Compound, Space group, System, Theory, Result
Cu2ZnO2, P41212, "ion: Cu, by: vacancy", the learned potential PET-MAD (on structures that it relaxed and DFT didn't), Cu vacancy migration barrier from a machine-learned potential 0.53 eV; Em(V_Cu) for 3D percolation (MLIP) 0.53 eV
Na3In2Bi3, Cmcm, -, r2SCAN+rVV10, magnetization M 0.0 Bohr magnetons per atom
LiCuNbBr7, C2, -, r2SCAN+rVV10, mean atomic volume 27 Å³ per atom
CdSiP2 (cadmium silicon phosphide), I-42d, -, r2SCAN, ε∞ (r2SCAN) 9.58
CsCd2Br5, P31m, -, r2SCAN, magnetization M 0.0 Bohr magnetons per atom
AgHgSI, Pmma, -, r2SCAN+D4, magnetization M 0.0 Bohr magnetons per atom
Mg(ClO4)2 (magnesium perchlorate), P21/c, -, r2SCAN, calculated lowest direct bandgap 6.68 eV
W2O4NCl, Pm, -, r2SCAN+D4, energy of exfoliation 11.6 meV Å⁻²